Calculated properties

Calculations on a surface Hf atom (bonded to 4 O, 2 F and H, and to C of the adsorbate; 1.0 Å below the adsorbate-free surface's top heavy atom) beside intact adsorbed ZnEt2 on HfO2(001) (monoclinic, fluorinated, bridging F: 7.6 nm⁻²) (adsorption density 0.95 nm⁻²) with r²SCAN ΔSCF on r²SCAN+rVV10 geometries (remark: its lab check passed, but had no case like this; one of several forms of this termination; the surface is metastable, as it has a lower form; its calibration, in a metal, may not carry over; less sure for a transition metal in a compound) yield a Hf 4f7/2 binding energy (referenced to the vacuum level of the adsorbate-free surface, calibrated to one measured line) of 22.73 eV.